{"compound": "Ba1 Rh1 Sn5", "space_group": "No. 123", "method": "DFT (r2SCAN)", "interband ε2 at 0.5 eV": 73, "interband ε2 at 0.75 eV": 64, "interband ε2 at 1 eV": 56, "interband ε2 at 1.25 eV": 39, "interband ε2 at 1.5 eV": 33, "interband ε2 at 2 eV": 26}
{"compound": "Ir5 Mn1", "space_group": "No. 10", "method": "DFT (r2SCAN)", "remark": "metallic, and in good metals electrons carry most of the heat", "κe at 300 K (Wiedemann–Franz, PBEsol) [W m⁻¹ K⁻¹]": 56, "ratio of bulk modulus to shear modulus": 1.61, "P-wave velocity VP [km s⁻¹]": 5.35, "vt [km s⁻¹]": 3.12, "mean sound velocity vm [km s⁻¹]": 3.46, "ΘD [K]": 427, "minimum lattice thermal conductivity [W m⁻¹ K⁻¹]": 1.1}